Computed values

formula  space group  functional  cell volume per atom [Å3/atom]
Hf4RhZn  P4/mmm  DFT (PBEsol)  19